Computed values

Compound & Space group & Theory & Bulk elastic modulus [GPa] \\
\hline
C₁₂H₁₂CdN₁₀O₂ & P2₁/c & r2SCAN+rVV10 & 27 \\